Q: What does AM05 give for P_N (site 2 of 4) in Ga5N4As in R3m (1 out of 16)?
A: The N(E) within ~0.4 eV of E_F is 0.092 states/eV per atom.

Q: What does DFT (PBEsol) give for a Zr2CSi(100) slab in Pmn21 (8.0 Å slab)?
A: The average nearest-neighbor distance ⟨d_NN⟩ is 2.180 Å, the film thickness (nucleus to nucleus) is 6.387 Å and the shortest interatomic contact is 1.943 Å.